Simulation summary

- Cu2GeTe2S (space group Imm2), (100) surface: r2SCAN work function 5.22 eV
- LaO(NO3) (space group P-62m): r2SCAN bulk modulus 85 GPa